DFT results

Compound, Symmetry, Method, Remark, Result
CaZr2SeO8, Cmmm, r²SCAN, -, hole eff. mass (directional harmonic avg.) 2.611 m_e
BaCaSe6, Amm2, r²SCAN, doubtful: the gap is so narrow that the bands may be inverted, hole eff. mass (directional harmonic avg.) 0.264 m_e
Cd3MgS3Se, Cm, BEEF-vdW, -, hole eff. mass (directional harmonic avg.) 0.384 m_e
AgAlTe3Zn, Cm, r²SCAN, doubtful, hole eff. mass (directional harmonic avg.) 0.647 m_e
As4CdIn2Si, I-42m, r²SCAN, -, hole eff. mass (directional harmonic avg.) 0.122 m_e
PbZn3Se2Te2, Cm, r²SCAN, -, hole eff. mass (directional harmonic avg.) 0.514 m_e
Br2Cl2KPdRb, P2/m, r²SCAN, doubtful, hole eff. mass (directional harmonic avg.) 3.119 m_e
Sn2Pb3S3Se2, R-3m, HSE06, doubtful, hole eff. mass (directional harmonic avg.) 0.094 m_e
KRb2F3, I4/mmm, MS1, doubtful, hole eff. mass (directional harmonic avg.) 5.968 m_e
Br3Cl3CsIn2Y, P1, HSE06, doubtful, hole eff. mass (directional harmonic avg.) 2.191 m_e
KNa2P, R3m, r²SCAN, doubtful, hole eff. mass (directional harmonic avg.) 0.794 m_e
LuScAl2O6, R3, mBEEF, doubtful: the cell isn't fully relaxed, hole eff. mass (directional harmonic avg.) 2.048 m_e; enthalpy of mixing ΔH_mix from the R3 end members LuSc3O6 and LuAl3O6 -9.248 meV atom⁻¹
Br4Cs3Fr2H, Cm, r²SCAN, doubtful, hole eff. mass (directional harmonic avg.) 2.836 m_e
Pb6CdSTe6, R3m, LDA, -, hole eff. mass (directional harmonic avg.) 0.184 m_e
Ga2O11Si3Sn, P1, HSE06+D3(BJ), doubtful, hole eff. mass (directional harmonic avg.) 5.453 m_e
AgCu3Fr2Rb2Te4, Cm, r²SCAN, -, hole eff. mass (directional harmonic avg.) 0.210 m_e; highest Γ-point phonon frequency of the simulation cell 176.6 cm⁻¹; enthalpy of mixing ΔH_mix from the P-3m1 end members FrRbAg2Te2 and FrRbCu2Te2 10.36 meV atom⁻¹